DFT results

At the r2SCAN+rVV10 level, the (01-12) face of lithium tin telluride LiSn<sub>2</sub>Te<sub>3</sub> (P-3m1) shows a work function φ of 4.74 eV.